Calculated properties

Task: estimate the TASK result for substitutional nitrogen (N_O) with additional hydrogen near the a-Al2O3/a-InGaZn4O7 heterointerface (z = 0.3 Å into amorphous Al2O3, with z = 0 at interface 1) (remark: one site in one model; the glass itself may hold the carrier; includes a wider rearrangement of the stack; the same calculation in HSE06 missed its lab check).
Answer: (+3/0) charge transition level above the VBM of amorphous InGaZn4O7 0.02 eV

Task: estimate the TASK result for C_O defect near the interface between amorphous HfO2 and the amorphous InGaZn4O7 beneath it (z = 6.2 Å into amorphous InGaZn4O7, with z = 0 at interface 1) (remark: one site in one model; a metastable level in HSE06; the glass itself may hold the carrier; includes a wider rearrangement of the stack; an unsure charge correction; the same calculation in HSE06 missed its lab check).
Answer: (+5/+4) charge transition level above the VBM of amorphous InGaZn4O7 0.40 eV